Calculated properties

Within HSE06, Hg incorporated on the Cu sublattice in stannite-type Cu<sub>2</sub>ZnGeTe<sub>4</sub> (on 1 of 8 sublattice sites) (remark: doubtful: it includes the strain energy of another functional's geometry) is found to have a substitutional energy of 0.77 eV.
a (11-20)-oriented Hf<sub>2</sub>Ti<sub>2</sub>C<sub>3</sub>N surface (R-3m) (t<sub>film</sub> = 6.3 Å) was studied in r²SCAN, where its mean distance to the closest neighbouring atom equals 2.047 Å, its z<sub>max</sub> − z<sub>min</sub> of the slab's atomic positions equals 4.784 Å and its shortest interatomic distance d<sub>min</sub> equals 1.953 Å.
Within r²SCAN, CuMnTe<sub>2</sub> (P-4m2) is found to have a length of lattice vector a of 4.279 Å and a lattice parameter c of 6.059 Å.
Within HISS, Mn6IrCo (P-6m2) is found to have an average DOS within approximately ±0.4 eV of the Fermi level of 0.696 states/eV per atom.